Calculated properties

Task: estimate the DFT (r2SCAN) result for O interstitial near the interface between Al$_2$O$_3$ and Ga-terminated GaAs(001) (0.5 Å into the GaAs from interface 2, the lower cation-terminated (001) face of GaAs against Al2O3, bonded to 1 As + 1 Ga at charge 0, bonded to 1 Al + 2 Ga at charge -2) (remark: one site in one model; one charge is only metastable; its depth differs with its charge; the same calculation in HSE06 missed its lab check).
Answer: ε(0/-1) − E$_{VBM}$, GaAs 1.43 eV